Computed values

formula	space group	method	r2SCAN-calculated lowest optical vibrational frequency at Γ (minus sign for imaginary modes) [1/cm]	r2SCAN maximum zone-center phonon frequency without the nonanalytic correction [1/cm]	r2SCAN frequency of the softest cell-doubling mode (imaginary shown as negative) [1/cm]	softest unstable phonon frequency calculated with the r2SCAN functional (negative, or 0 if there is none) [1/cm]	ω_max (r2SCAN) [1/cm]	avg. phonon freq. (DFT, r2SCAN) [1/cm]
vanadium germanide V₇Ge	Pm-3, No. 200	r²SCAN, harmonic	145	323	88	0	323	221
Mn-Ru compound MnRu₃	P6₃/mmc, No. 194	r²SCAN, harmonic	125	235	94	0	265	186